Computed values

Q: What does PBEsol on r²SCAN geometries give for an extra Mg atom in amorphous Ta4N5 (relaxed from the largest voids, mean over sites) (remark: not checked against measurements; a learned potential made the glass; the glass settled further at some sites; an estimate, as the glass settled further at some sites)?
A: The incorporation energy with respect to bulk Mg is -0.40 eV.

Q: What does PBEsol on r²SCAN geometries give for Cr_Al in AlSc [No. 221] (rich limits set by the pure elements or spontaneous vacancies, ignoring other compounds) (remark: not checked against measurements)?
A: The heat of solution of bulk chromium at the Sc-rich limit is 0.37 eV and the heat of solution of bulk chromium at the Al-rich limit is 1.31 eV.

Task: estimate the PBEsol on r²SCAN geometries result for Cr on Hf's site in HfC [Fm-3m] (remark: not checked against measurements).
Answer: heat of solution of chromium (references: bulk Cr and bulk Hf) 3.52 eV

Task: estimate the optB86b-vdW on r²SCAN geometries result for Ga_Ni in Al3Ni2 [No. 164] (rich limits set by the pure elements or spontaneous vacancies, ignoring other compounds) (remark: not checked against measurements).
Answer: heat of solution of bulk gallium at the Ni-rich limit 1.62 eV and heat of solution of bulk gallium at the Al-rich limit 0.08 eV

Q: What does PBEsol on r²SCAN geometries give for Pd_i in NNb [No. 187] (remark: not checked against measurements)?
A: The heat of solution of Pd from bulk palladium is 11.09 eV.

Task: estimate the PBEsol on r²SCAN geometries result for an extra Ni atom in amorphous ZrSiO4 (charge 0, mean over cells' lowest sites) (remark: not checked against measurements; a learned potential made the glass).
Answer: incorporation energy with respect to bulk Ni 1.61 eV and solution energy relative to an isolated Ni atom -3.85 eV

Task: estimate the optB86b-vdW on r²SCAN geometries result for Na_Ta in NTa2 [No. 162] (remark: not checked against measurements).
Answer: heat of solution of sodium (references: bulk Na and bulk Ta) 2.41 eV

Q: What does optB86b-vdW on r²SCAN geometries give for interstitial Pd in Ni3Si [Pm-3m] (remark: not checked against measurements; it pushes an atom of Ni off its site)?
A: The heat of solution of Pd from bulk palladium is 3.48 eV.

Q: What does RPBE on r²SCAN geometries give for Re interstitial in a-Ni55W45 (relaxed from the largest voids, mean over sites) (remark: not checked against measurements; a learned potential made the glass)?
A: The incorporation energy with respect to bulk Re is 0.28 eV.

Q: What does optB86b-vdW on r²SCAN geometries give for Ge_Pd in Pd2Si [No. 189] (the lowest of the inequivalent sites, rich limits set by the pure elements or spontaneous vacancies, ignoring other compounds) (remark: not checked against measurements)?
A: The heat of solution of bulk germanium at the Pd-rich limit is 1.73 eV and the heat of solution of bulk germanium at the Si-rich limit is 0.72 eV.

Q: What does optB86b-vdW on r²SCAN geometries give for Cr_Au in Al2Au [No. 225] (rich limits set by the pure elements or spontaneous vacancies, ignoring other compounds) (remark: not checked against measurements)?
A: The heat of solution of bulk chromium at the Au-rich limit is 3.01 eV and the heat of solution of bulk chromium at the Al-rich limit is 1.69 eV.

Q: What does r2SCAN give for interstitial Co in a-SiOₓ with stoichiometry parameter x = 1.75 (charge -1, Fermi level at mid-gap, mean over cells' lowest sites) (remark: not checked against measurements; the glass is a bond-switching model)?
A: The incorporation energy with respect to bulk Co is 3.91 eV and the solution energy relative to an isolated Co atom is -0.71 eV.

Q: What does rev-vdW-DF2 on r²SCAN+rVV10 geometries give for one He atom in amorphous phase of MgSiO3 (at one cell's lowest site, centred 2.76 Å from the nearest atom of the undisturbed glass, closest contact He to O 2.77 Å) (remark: not checked against measurements; a learned potential made the glass)?
A: The incorporation energy relative to the isolated gas species (negative if bound) is -0.03 eV.

Task: estimate the RPBE on r²SCAN geometries result for Fe on C's site in MoC [P-6m2] (remark: not checked against measurements).
Answer: solution energy of Fe relative to bulk Fe and diamond 4.42 eV

Task: estimate the PBEsol on r²SCAN geometries result for Cr_Co in CoSi2 [No. 225] (remark: not checked against measurements).
Answer: heat of solution of chromium (references: bulk Cr and bulk Co) 2.65 eV

Q: What does PBEsol on r²SCAN geometries give for In_Pt in Al2Pt [No. 225] (rich limits set by the pure elements or spontaneous vacancies, ignoring other compounds) (remark: not checked against measurements)?
A: The heat of solution of bulk indium at the Pt-rich limit is 3.04 eV and the heat of solution of bulk indium at the Al-rich limit is 0.44 eV.